[r2SCAN meta-GGA] tetragonal YAg₂Zn₂V₃O₁₂ (space group #142): net magnetic moment μ = 0.00 μB/atom
[r²SCAN, from the optical spectrum] trigonal NaIn₂S₃ (space group #164): free-carrier plasma energy = 3.63 eV